DFT results

Formula; System; Functional; Remark; Energy relative to the average O site (charge +1) [eV]
H_i defect in amorphous In-Ga-Zn oxide, cation ratio In:Ga:Zn = 2:3:1; average for O sites with 4 In nearest neighbors; r²SCAN; "a learned potential made the glass; not checked against measurements"; 0.17